{"formula": "Rb2NaAgTi2O6", "sg": "C2, #5", "case": "+2.25% shear deformation between [001] and [010]", "xc": "PBEsol", "remark": "doubtful", "harmonic average of the effective mass of holes over crystal directions [m_e]": 3.900}
{"formula": "W4Se5Te3", "sg": "Cm, #8", "case": "(100) biaxial strain, ε = +1.6%", "xc": "rev-vdW-DF2", "harmonic average of the effective mass of holes over crystal directions [m_e]": 0.830}
{"formula": "TiSiO4", "sg": "F-43m, #216", "case": "under 6 GPa pressure", "xc": "r²SCAN", "remark": "doubtful", "harmonic average of the effective mass of holes over crystal directions [m_e]": 1.635}
{"formula": "BaPbZr2O6", "sg": "Pmm2, #25", "case": "+6.75% shear deformation between [001] and [100]", "xc": "PBE", "remark": "doubtful", "harmonic average of the effective mass of holes over crystal directions [m_e]": 1.448}
{"formula": "Mg3Hf2O7", "sg": "Cmc2_1, #36", "case": "(001) biaxial strain, ε = +1.5%", "xc": "PBEsol", "harmonic average of the effective mass of holes over crystal directions [m_e]": 0.942, "E_strained − E_unstrained [meV atom⁻¹]": 4.199, "⟨σ∥⟩ (tension positive) [GPa]": 4.163}
{"formula": "SbTaN2O", "sg": "Fmmm, #69", "xc": "PBEsol", "remark": "doubtful: the gap is so narrow that the bands may be inverted", "harmonic average of the effective mass of holes over crystal directions [m_e]": 0.127}
{"formula": "ScCu2InO4", "sg": "P2/m, #10", "case": "+1% equibiaxial strain in (001), other strain components zero", "xc": "mBJ", "remark": "doubtful", "harmonic average of the effective mass of holes over crystal directions [m_e]": 4.572}
{"formula": "Sc4InN5", "sg": "R-3m, #166", "case": "+3% equibiaxial strain in (0001), other strain components zero", "xc": "PBEsol", "harmonic average of the effective mass of holes over crystal directions [m_e]": 0.586, "E_strained − E_unstrained [meV atom⁻¹]": 30.86, "⟨σ∥⟩ (tension positive) [GPa]": 13.74}
{"formula": "MgCdZnO3", "sg": "P3m1, #156", "case": "(0001) biaxial strain, ε = -3%", "xc": "PBE", "harmonic average of the effective mass of holes over crystal directions [m_e]": 1.022}
{"formula": "GaAlSb2", "sg": "P3m1", "case": "+1.5% uniaxial strain along [11-20]", "xc": "PBEsol", "remark": "doubtful: the gap is so narrow that the bands may be inverted", "harmonic average of the effective mass of holes over crystal directions [m_e]": 0.075}
{"formula": "As2SiWO8", "sg": "Pm, #6", "xc": "LDA", "harmonic average of the effective mass of holes over crystal directions [m_e]": 1.708}
{"formula": "Be2ZnF6", "sg": "C222, #21", "case": "(001) biaxial strain, ε = +2.4%", "xc": "r²SCAN", "harmonic average of the effective mass of holes over crystal directions [m_e]": 4.292, "E_strained − E_unstrained [meV atom⁻¹]": 1.828, "⟨σ∥⟩ (tension positive) [GPa]": 0.996}
{"formula": "Cs2SnBr6", "sg": "Fm-3m", "case": "on the lattice of Cs2SnI6", "xc": "PBE", "remark": "doubtful", "harmonic average of the effective mass of holes over crystal directions [m_e]": 2.316}
{"formula": "ScAl3O6", "sg": "Cm, #8", "case": "(100) biaxial strain, ε = +1.2%", "xc": "PBEsol", "harmonic average of the effective mass of holes over crystal directions [m_e]": 4.079, "E_strained − E_unstrained [meV atom⁻¹]": 2.572, "⟨σ∥⟩ (tension positive) [GPa]": 3.456}
{"formula": "Ge2HfZrO6", "sg": "P4/mmm, #123", "xc": "PBEsol", "remark": "doubtful", "harmonic average of the effective mass of holes over crystal directions [m_e]": 1.602}
{"formula": "YNbO4", "sg": "P2_1/c, #14", "case": "(100) biaxial strain, ε = -0.5%", "xc": "PBEsol", "harmonic average of the effective mass of holes over crystal directions [m_e]": 3.836, "E_strained − E_unstrained [meV atom⁻¹]": 0.755, "⟨σ∥⟩ (tension positive) [GPa]": -1.563}
{"formula": "AlBN2", "sg": "Pmm2, #25", "xc": "rev-vdW-DF2", "remark": "doubtful", "harmonic average of the effective mass of holes over crystal directions [m_e]": 1.060}
{"formula": "Hf2ZrS2Se4", "sg": "Cm", "xc": "PBE+D3(BJ)", "harmonic average of the effective mass of holes over crystal directions [m_e]": 0.274}
{"formula": "NaLaPb2O6", "sg": "I-42m, #121", "case": "cell parameters taken from NaLaTi2O6", "xc": "r²SCAN", "harmonic average of the effective mass of holes over crystal directions [m_e]": 0.542}
{"formula": "Sc3InAl2N6", "sg": "C2, #5", "case": "-1% strain applied along the [001] axis", "xc": "PBEsol", "harmonic average of the effective mass of holes over crystal directions [m_e]": 0.530, "E_strained − E_unstrained [meV atom⁻¹]": 1.322, "applied uniaxial stress (σ > 0 for tension) [GPa]": -3.894}
{"formula": "ZrTiO4", "sg": "P-4m2, #115", "case": "under 4 GPa pressure", "xc": "PBE", "remark": "doubtful", "harmonic average of the effective mass of holes over crystal directions [m_e]": 1.175}
{"formula": "Y3Sc4N7", "sg": "Cm, #8", "xc": "r²SCAN", "harmonic average of the effective mass of holes over crystal directions [m_e]": 0.369, "energy relative to the C2/m ordering with 48% unlike pairs [meV atom⁻¹]": 2.963}
{"formula": "CaZnAsI", "sg": "Pmm2, #25", "xc": "PBE", "remark": "doubtful", "harmonic average of the effective mass of holes over crystal directions [m_e]": 1.779}
{"formula": "MgSiO3", "sg": "Ibam, #72", "xc": "PBE", "harmonic average of the effective mass of holes over crystal directions [m_e]": 2.220}